Calculated properties

Compound & Space group & System & Functional & Remark & Reduction of the lattice thermal conductivity at 300 K [%] & Added thermal resistivity at 300 K [m K/kW] \\
\hline
silicon (Si) & - & Nb$_{Si}$ defect, charge -1, 2 unpaired electrons, no free-carrier scattering, 1e20 defects/cm³ & r²SCAN + T-matrix and Boltzmann transport & this method missed its lab check on dopants that give free carriers; leaves out scattering by the defect's spin or reorientation & 58 & 8.4 \\
gallium nitride (GaN) & - & As$_{Ga}$ defect, neutral, 1e20 defects/cm³, averaged over directions & PBEsol (partly with r²SCAN force constants) + T-matrix and Boltzmann transport & the same calculation in r2SCAN missed its lab check & 55 & 5.4 \\
3C-SiC & F-43m & Cr on Si's site, charge +2, no free-carrier scattering, 1e20 defects/cm³ & r²SCAN + T-matrix and Boltzmann transport & this method missed its lab check on dopants that give free carriers; the defect's scattering is probably a little low; may not be converged in the phonon mesh & 44 & 1.6 \\
boron nitride (BN) & #216 & P$_{B}$ defect, charge +1, 1 unpaired electron, no free-carrier scattering, 1e20 defects/cm³ & r²SCAN + T-matrix and Boltzmann transport & this method missed its lab check on dopants that give free carriers; the defect's scattering is probably a little low; leaves out scattering by the defect's spin or reorientation & 44 & 0.98 \\
carbon (C) & #227 & Ru$_{C}$ defect, neutral, 1e20 defects/cm³ & PBEsol (partly with r²SCAN force constants) + T-matrix and Boltzmann transport & the same calculation in r2SCAN missed its lab check; from a small supercell, whose images affect the defect strongly & 77 & 1.4 \\
gallium arsenide (GaAs) & - & P$_{Ga}$ defect, neutral, 1e20 defects/cm³ & HSE06 (partly with r²SCAN force constants) + T-matrix and Boltzmann transport & the same calculation in r2SCAN missed its lab check; from a small supercell, whose images affect the defect strongly; the force constants are rough & 65 & 40 \\
aluminum antimonide (AlSb) & - & B$_{Al}$ defect, neutral, 1e20 defects/cm³ & PBEsol (partly with r²SCAN force constants) + T-matrix and Boltzmann transport & the same calculation in r2SCAN missed its lab check & 32 & 12 \\
aluminum arsenide (AlAs) & - & La$_{Al}$ defect, neutral, 1e20 defects/cm³ & PBEsol (partly with r²SCAN force constants) + T-matrix and Boltzmann transport & the same calculation in r2SCAN missed its lab check; from a small supercell, whose images affect the defect strongly & 70 & 33 \\
indium gallium zinc oxide (ZnInGaO$_4$) & #160 & Li$_{i}$ defect, ordered model, charge +1, no free-carrier scattering, 1e20 defects/cm³, averaged over directions & r²SCAN + T-matrix and Boltzmann transport & this method missed its lab check on dopants that give free carriers; the defect's scattering is probably a little low; the real, disordered material conducts heat much less well; probably a little high, from the phonon mesh & 13 & 5.9 \\
beta-Ga2O3 & C2/m & N on O's site, threefold (two tetrahedral Ga neighbors) O site, charge -1, no free-carrier scattering, 1e20 defects/cm³, averaged over directions & PBEsol (partly with r²SCAN force constants) + T-matrix and Boltzmann transport & the same calculation in r2SCAN missed its lab check on dopants that give free carriers; the defect's scattering is probably a little low; probably a little high, from the phonon mesh & 3.3 & 2.0 \\
bixbyite indium oxide & - & vanadium atom occupying an indium lattice site, C2-symmetric In site, charge +2, no free-carrier scattering, 1e20 defects/cm³ & PBEsol (partly with r²SCAN force constants) + T-matrix and Boltzmann transport & the same calculation in r2SCAN missed its lab check on dopants that give free carriers; the defect's scattering is probably a little low & 16 & 15 \\
zinc-blende AlP & F-43m & Ti on Al's site, charge +1, no free-carrier scattering, 1e20 defects/cm³ & r²SCAN + T-matrix and Boltzmann transport & this method missed its lab check on dopants that give free carriers; the defect's scattering is probably a little low & 44 & 7.3 \\